Crystal & Space group & Functional & Fermi-level density of states [per eV per atom] \\
\hline
Cs3In2H4 & No. 15 & r²SCAN+rVV10 & 0.18 \\
BaAg2Zn3 & No. 63 & r2SCAN meta-GGA & 0.46 \\
La8Zn & I4/mmm & r2SCAN meta-GGA & 1.38 \\
Nb11W & No. 71 & r2SCAN meta-GGA & 1.23 \\
CaY5 & P-62m & r2SCAN meta-GGA & 0.67 \\
LaRhGa11 & No. 12 & r2SCAN meta-GGA & 0.35 \\
YAgIn5 & No. 123 & r2SCAN meta-GGA & 0.39 \\
Au7In2Bi & No. 65 & r2SCAN meta-GGA & 0.33 \\
HfNb2Ga & No. 63 & r2SCAN meta-GGA & 0.80 \\
Sr2Au2Sn3 & No. 63 & r2SCAN meta-GGA & 0.34 \\
Ti2AgN & No. 59 & r2SCAN meta-GGA & 0.31 \\
Y2AgO4 & No. 139 & r2SCAN meta-GGA & 0.074 \\